Simulation summary

Q: What does DD-r²SCANH give for orthorhombic C₆H₂Cl₂N₂O in P2₁2₁2₁?
A: The computed band gap is 4.24 eV.

Q: What does HSE06 give for tetragonal Ti₃Au intermetallic in P4/mmm?
A: The computed band gap is 0.00 eV.
Experimentally, Ti3Au (A15, Pm-3n) has a band gap of 0 eV (a metal, no gap).

Task: estimate the MGGAC result for monoclinic CaMnCl₄ (calcium manganese chloride) in P2/m.
Answer: computed band gap 3.87 eV

Task: estimate the HSE06 result for monoclinic Li₂Al₂SiS₆ in Cc.
Answer: computed band gap 4.03 eV